Simulation summary

Task: estimate the PET-OMAD-S (machine-learned potential) result for SrIn in R-3m, #166 (starting from the CuPt-type structure).
Answer: formation energy -0.21 eV/atom

Task: estimate the DFT (PBEsol) result for WAl2OF5 in I4mm, #107.
Answer: formation energy -1.76 eV/atom

Q: What does HSE06 hybrid DFT give for Ca3Cd2AsP3 in Cm, #8?
A: The formation energy is -0.85 eV/atom.

Task: estimate the BLYP result for Ba2La2S5 in Ima2, #46 (remark: doubtful: it includes the strain energy of another functional's geometry).
Answer: formation energy -2.29 eV/atom

Task: estimate the WC result for LaCuPO in R-3m, #166 (remark: doubtful: it includes the strain energy of another functional's geometry).
Answer: formation energy -1.80 eV/atom

Q: What does PET-OMat-S (machine-learned potential) give for La4MgIn3 in R-3m, #166?
A: The formation energy is -0.44 eV/atom.

Task: estimate the BEEF-vdW result for Cu3In2 in C2/m, #12 (remark: doubtful: it includes the strain energy of another functional's geometry).
Answer: formation energy 0.11 eV/atom

Q: What does MACE-MPA-0 (machine-learned potential) give for BaSr2CaMg4Co4Cd8 in I4/mmm, #139?
A: The formation energy is 0.02 eV/atom.

Task: estimate the PET-OMat-S (machine-learned potential) result for Pb2Mg4SSe5 in P3m1, #156.
Answer: formation energy -0.96 eV/atom

Task: estimate the MACE-MPA-0 (machine-learned potential) result for TaCu6Ni2 in C2/m.
Answer: formation energy -0.01 eV/atom

Q: What does PET-OMAD-S (machine-learned potential) give for In8P7Sb in P-4m2, #115?
A: The formation energy is -0.17 eV/atom.

Task: estimate the GAM result for FeSbO4 in I4_1md, #109.
Answer: formation energy -1.20 eV/atom

Q: What does DFT (PBEsol) give for LaFeCuAl5 in Imm2?
A: The formation energy is -0.39 eV/atom.

Task: estimate the r2SCAN meta-GGA result for Ag2P2S7 in C2/m.
Answer: formation energy 0.01 eV/atom

Q: What does HSE06 hybrid DFT give for ZrPd2Ga in Fm-3m, #225 (remark: doubtful: it includes the strain energy of another functional's geometry)?
A: The formation energy is -0.89 eV/atom.

Task: estimate the r2SCAN meta-GGA result for Zr4GaB in P4/mcc, #124.
Answer: formation energy -0.43 eV/atom

Q: What does DFT (PBEsol) give for Pb2Sn2AsSb3 in C2/m, #12?
A: The formation energy is 0.02 eV/atom.

Q: What does r2SCAN meta-GGA give for PbCd2Se3 in P2_1/m, #11 (remark: doubtful: it includes the strain energy of another functional's geometry)?
A: The formation energy is -0.58 eV/atom.

Q: What does DFT-LDA give for NiTe2 in R-3m, #166 (remark: doubtful: it includes the strain energy of another functional's geometry)?
A: The formation energy is -0.15 eV/atom.
Experiment gives NiTe2 (P-3m1) a formation enthalpy of -21 kcal/mol (298 K).

Task: estimate the MACE-MPA-0 (machine-learned potential) result for Cs2LiCrH6 in P-3m1, #164.
Answer: formation energy -0.26 eV/atom

Task: estimate the MS1 result for V2ReAl in P4_2/mmc, #131.
Answer: formation energy -0.33 eV/atom

Task: estimate the rMS-RPBEl result for MnRh4CuGa2 in P4/mmm, #123 (remark: doubtful: it includes the strain energy of another functional's geometry).
Answer: formation energy -0.52 eV/atom

Q: What does r2SCAN meta-GGA give for C10H8As3O6V in C2, #5 (remark: doubtful: it includes the strain energy of another functional's geometry)?
A: The formation energy is -0.24 eV/atom.

Q: What does r2SCAN-L give for TiSnS2Se2 in P-3m1, #164 (remark: doubtful: it includes the strain energy of another functional's geometry)?
A: The formation energy is -0.86 eV/atom.

Task: estimate the SevenNet-l3i5 (machine-learned potential) result for In3AlP2Sb2 in Pm, #6.
Answer: formation energy -0.17 eV/atom

Q: What does r2SCAN meta-GGA give for Nb3P4 in Immm?
A: The formation energy is -0.29 eV/atom.

Q: What does MS2 give for NbVN2 in Fdd2, #43 (remark: doubtful: it includes the strain energy of another functional's geometry)?
A: The formation energy is -1.13 eV/atom.

Q: What does r2SCAN meta-GGA give for CeRhNiSnSb in P4/nmm (remark: doubtful: the cell isn't fully relaxed)?
A: The formation energy is -0.77 eV/atom.

Task: estimate the DFT (PBEsol) result for SnPo in F-43m, #216.
Answer: formation energy 0.15 eV/atom

Task: estimate the DFT (PBEsol) result for K2PuCl6 in P-3m1, #164.
Answer: formation energy -1.92 eV/atom

Task: estimate the SCAN result for Hf3Pt in Pm-3n, #223 (remark: doubtful: it includes the strain energy of another functional's geometry).
Answer: formation energy -0.72 eV/atom

Task: estimate the HSE06 hybrid DFT result for BaCaMg4P4 in Cmmm, #65.
Answer: formation energy -0.92 eV/atom